Relaxed structures from a DFT study of Cu on Al's site in In3AlAs4 (P-43m)

They can include metastable forms and reference structures, such as a clean host or a free molecule. Learned potentials proposed many of the starting structures, and made any amorphous part.

A periodic cell (Al5As24CuIn18, charge +1, net moment 3 μB), relaxed in DD-RSH-CAM with forces of up to 0.10 eV/Å left:
48
Lattice="-5.9727 -5.9727 5.9727 -5.9727 5.9727 5.9727 -5.9727 0 -11.9455" pbc="T T T"
As -7.417 1.435 -7.414
In -8.959 -2.99 -5.961
Al -5.993 0.004 -5.995
In -8.977 2.991 -6
As -4.564 1.43 -4.568
As -10.493 -4.552 -4.52
As -7.399 -1.419 -4.544
As -10.523 1.433 -4.548
In -11.93 -2.999 -3.003
In -8.961 0 -2.987
In -3.018 -0.01 -3.014
In -11.945 2.975 -2.984
In -5.979 2.981 -2.995
As -10.526 -1.416 -1.43
As -4.555 -1.428 -1.421
As -13.395 1.417 -1.419
As -7.396 1.426 -1.432
As -10.521 4.546 -1.423
In -8.972 -2.986 -0.006
Al -11.952 -0.002 0.003
Al -5.97 0.009 0.008
In -8.96 2.969 -0.003
As -13.382 -1.426 1.423
As -7.414 -1.417 1.418
As -10.529 1.43 1.427
As -4.549 1.435 1.437
As -7.408 4.544 1.429
As -1.467 -1.459 1.459
In -5.999 -2.99 2.982
In -14.914 -0.007 3
In -8.968 0.001 2.983
In -3.003 -0.01 2.988
In -11.95 2.981 2.985
In -5.955 2.999 2.996
As -7.442 -4.555 4.51
As -10.532 -1.418 4.539
As -7.406 1.436 4.541
As -4.571 -1.446 4.56
As -13.37 1.437 4.558
In -8.965 -3.004 5.944
Cu -5.983 -5.953 5.978
Al -11.955 -0.006 5.975
Al -5.99 0.001 5.98
In -8.966 2.969 5.975
As -7.41 -1.442 7.394
As -10.538 1.414 7.421
In -8.958 -0.029 8.954
As -10.555 -1.384 10.553

A periodic cell (Al5As24CuIn18, charge +2, net moment 2 μB), relaxed in DD-RSH-CAM:
48
Lattice="-5.9727 -5.9727 5.9727 -5.9727 5.9727 5.9727 -5.9727 0 -11.9455" pbc="T T T"
As -7.407 1.44 -7.418
In -8.945 -2.985 -5.971
Al -5.984 0.009 -5.998
In -8.969 2.978 -6.002
As -4.556 1.437 -4.569
As -10.485 -4.533 -4.528
As -7.389 -1.408 -4.546
As -10.513 1.434 -4.548
In -11.929 -3 -3.006
In -8.946 0.002 -2.979
In -3.012 -0.009 -3.012
In -11.93 2.967 -2.984
In -5.972 2.983 -2.996
As -16.525 -1.368 -1.381
As -10.523 -1.406 -1.43
As -4.544 -1.42 -1.413
As -13.391 1.426 -1.426
As -7.382 1.435 -1.425
As -10.516 4.555 -1.427
In -8.965 -2.983 -0.009
Al -11.951 0.008 -0.004
Al -5.955 0.017 0.013
In -8.95 2.975 -0.001
As -13.376 -1.417 1.416
As -7.405 -1.406 1.413
As -10.528 1.439 1.42
As -4.533 1.441 1.444
As -7.393 4.557 1.437
As -1.455 -1.456 1.455
In -5.985 -2.986 2.977
In -14.908 -0.01 2.996
In -8.965 0.004 2.974
In -2.986 -0.016 2.987
In -11.939 2.987 2.987
In -5.947 2.99 2.997
As -7.43 -4.534 4.513
As -10.526 -1.405 4.539
As -7.397 1.438 4.541
As -4.563 -1.434 4.557
As -13.364 1.443 4.555
Cu -5.985 -5.96 5.983
In -8.961 -3.001 5.95
Al -11.947 0.001 5.976
Al -5.982 -0.001 5.979
In -8.955 2.96 5.974
As -7.407 -1.428 7.396
As -10.533 1.422 7.421
In -8.957 -0.024 8.956

A periodic cell (Al5As24CuIn18), relaxed in DD-RSH-CAM with forces of up to 0.17 eV/Å left:
48
Lattice="-5.9727 -5.9727 5.9727 -5.9727 5.9727 5.9727 -5.9727 0 -11.9455" pbc="T T T"
As -7.456 -1.382 -10.459
As -7.439 1.429 -7.402
In -8.984 -3.037 -5.97
Al -6.006 -0.003 -5.994
In -8.976 3.03 -6.004
As -7.426 -1.443 -4.557
As -4.587 1.436 -4.579
As -10.528 1.463 -4.554
As -10.493 -4.598 -4.487
In -11.936 -3.025 -2.99
In -5.985 -2.987 -2.993
In -14.876 -0.039 -3.036
In -8.987 0.002 -3.012
In -3.035 0.014 -3.037
In -11.958 3.022 -2.989
As -16.463 -1.365 -1.453
As -10.535 -1.425 -1.437
As -4.559 -1.425 -1.441
As -13.377 1.421 -1.44
As -7.414 1.415 -1.447
As -10.517 4.542 -1.416
In -8.974 -2.972 -0.001
Al -11.945 0.004 0.009
Al -5.989 -0.001 -0.003
Cu -0.01 -0.005 -0.007
In -8.959 2.97 0
As -13.375 -1.427 1.437
As -7.41 -1.426 1.431
As -10.515 1.423 1.442
As -4.568 1.425 1.432
As -7.411 4.55 1.428
In -11.945 -2.983 2.989
In -6.022 -3.028 2.984
In -14.895 -0.002 3.032
In -8.949 0.006 3.009
In -3.056 -0.015 3.033
In -5.952 3.028 2.987
As -7.443 -4.606 4.511
As -4.599 -1.476 4.575
As -10.514 -1.432 4.558
As -13.356 1.439 4.576
As -7.397 1.471 4.555
In -8.955 -3.041 5.94
Al -11.933 -0.003 5.987
Al -5.982 0.017 5.974
In -8.954 3.028 5.991
As -7.377 -1.474 7.357
As -10.507 1.425 7.413
